According to r2SCAN+rVV10, the reaction In-O + H2O → In-OH + H-O of one molecule with one In-O bond in amorphous phase of InGaZnO4 (at one 2.19 Å bond picked as typical, with the attacked In bonded to 6 O, and the leaving O to 4 In at angles of 108°, 112° and 139° to the bond, in the product) (remark: a learned potential made the glass; other bonds change too; the attacked bond doesn't fully break) has a distance from the attacked In to the leaving O of 2.38 Å, a distance from the attacked In to the molecule's O of 2.19 Å, a distance from the molecule's O to the transferred H of 2.50 Å and a distance from the leaving O to the transferred H of 1.00 Å.